r²SCAN gives Ti₄MnPd₃ in P4/mmm, No. 123 a resistivity times mean free path along worst axis of 57.7 ×10⁻¹⁶ Ω m².

r²SCAN predicts that ScRuSn₄ in I4/mcm, No. 140 has a volume of 22.2 Å³ per atom.

HSE06 gives ScFe₂Ge₂ in Pbcm, No. 57 a calculated band gap of 0.00 eV.

r2SCAN + SOC predicts that rippite (KNbSi₂O₇) has a valence spin splitting of 0.00 meV and a conduction spin splitting of 0.00 meV.

r2SCAN+rVV10 predicts that La₆SbAs₃S₂ in C2/m, No. 12 has a mean Bader basin volume (La) of 23.2 Å³, a mean Bader basin volume (Sb) of 40.7 Å³, a mean Bader basin volume (As) of 35.0 Å³ and a mean Bader basin volume (S) of 31.3 Å³.

r²SCAN gives Y₅O₄F₇ in Aea2, No. 41 a formation energy of -4.27 eV per atom.

r2SCAN+rVV10 gives CsLiSnCl6 in P312 a calculated least direct gap of 3.65 eV and a calculated band gap with spin-orbit coupling of 3.59 eV.

r²SCAN predicts that TiPdZn in Ama2, No. 40 has a net magnetic moment of 0.00 μB per atom.

r²SCAN predicts that Ag6Ga in R-3m has a mean Bader charge (Ag) of -0.04 e and a mean Bader charge (Ga) of 0.25 e.

r²SCAN predicts that HfRhPd₂ in P4/mmm, No. 123 has a states at Fermi level with spin-orbit coupling of 0.74 per eV per atom.

r2SCAN+rVV10 gives C₁₂H₈MnN₁₀ in P-1, No. 2 a mean field temperature of 12 K, a Curie Weiss temperature of -12 K, a magnon bandwidth of 1.2 meV and a fastest magnon speed of 1.4 km/s.

r2SCAN+rVV10 gives RbLiBrCl in Cmcm, No. 63 a field gradient Vzz (Cl) of 2.99 ×10²¹ V/m², a field gradient's asymmetry (Cl) of 0.09, a quadrupole coupling size (Cl) of 5.91 MHz and a highest NQR line (Cl) of 2.96 MHz.

r²SCAN predicts that ZnMnN in R3m, No. 160 has a resistivity times mean free path along worst axis of 39.3 ×10⁻¹⁶ Ω m².

r2SCAN+rVV10 predicts that Cs₂Co₂PdSe₄ in Fmmm, No. 69 has a Neel temperature of 55 K, a mean field temperature of 175 K, a Curie Weiss temperature of -58 K, a magnon bandwidth of 121 meV and a fastest magnon speed of 48 km/s.

r2SCAN+rVV10 gives RbLaSiS₄ in Pnma, No. 62 an elastic constant (C44) of 2.3 GPa, an elastic constant (C55) of 7.4 GPa and an elastic constant (C66) of 12.7 GPa.

r2SCAN+rVV10 predicts that KAgZrTeSe2 in P21/m has a formation energy of -1.19 eV per atom.